Within SevenNet-l3i5+D3(BJ) (machine-learned potential), TiZrBa2O6 [P4/mmm] (started as Pmm2) is found to have an energy difference ΔE with respect to the P4/mmm phase of 0.00 meV/atom.
Within PBE, TiZrSr2O6 [P4mm] (remark: doubtful: it includes the strain energy of another functional's geometry) is found to have an energy difference ΔE with respect to the P4/mmm phase of 1.54 meV/atom.